Computed values

- A-La<sub>2</sub>O<sub>3</sub>, H<sub>i</sub>-Si<sub>La</sub> pair, charge +1, spin 1/2, about C1 symmetry, nucleus: La with 7 O at 2.40 to 2.85 Å, 3.84 Å from the atom with the most spin: r2SCAN on HSE06 geometries (remark: hardly checked against measurements for such a metal; this charge is never the stable one; probably depends on the cell's size; the orbital term is left out, and may be large; the isotropic part lacks core polarization) isotropic HFCC for lanthanum-139 43.7 MHz, axial component T of the ¹³⁹La A-tensor (A∥ = a<sub>iso</sub> + 2T) 10.4 MHz